Simulation summary

Calculations on MgZn5CdSe7 (Cm, monoclinic) with HSE yield a density of 4.948 g/cm³, a mean distance to the nearest neighbour of 2.486 Å, a lattice constant a of 29.41 Å, a lattice constant b of 4.092 Å, a lattice constant c of 5.782 Å and a β of the conventional cell of 101.3 °.